Simulation summary

HSE06 run on FeMnBaAs2 (space group I-4m2) finished: calculated energy gap = 0.00 eV